Simulation summary

[r²SCAN] Si3Ge (P-4m2) with P on 3.12% of the Ge sites (3.8×10²⁰ cm⁻³), ordered alloy, periodic array of neutral dopants, at the undoped r2SCAN lattice, site symmetry -42m (remark: not checked against measurements): mean nearest-neighbour distance of phosphorus = 2.357 Å, P displacement from the substitutional site = 0.00 Å, mean bond distance between the atom to be replaced and its first neighbours in the perfect host crystal = 2.396 Å
[r²SCAN] P-doped 4H-SiC (P6₃mc, 1.0×10²¹ cm⁻³, 2.08% of C sites substituted), periodic array of neutral dopants, site beside 4 Si (hexagonal), at the undoped r2SCAN lattice, site symmetry 3m (remark: not checked against measurements; another form is close in energy, and other methods may prefer it): mean nearest-neighbour distance of phosphorus = 2.148 Å, shortest P nearest-neighbor distance = 2.145 Å, length of the longest bond between phosphorus and its nearest neighbours = 2.157 Å, P displacement from the substitutional site = 0.00 Å, mean bond distance between the atom to be replaced and its first neighbours in the perfect host crystal = 1.886 Å, average linear lattice strain if the cell were allowed to relax = 0.417 %
[r2SCAN+rVV10] phosphorus-doped 2H-WS₂ (P63/mmc) at a doping concentration of 2.3×10²¹ cm⁻³ (6.25% of S sites), bulk layered crystal, periodic array of neutral dopants, at the undoped r2SCAN+rVV10 lattice, site symmetry 3m (remark: not checked against measurements): mean nearest-neighbour distance of phosphorus = 2.412 Å, P displacement from the substitutional site = 0.04 Å, mean bond distance between the atom to be replaced and its first neighbours in the perfect host crystal = 2.409 Å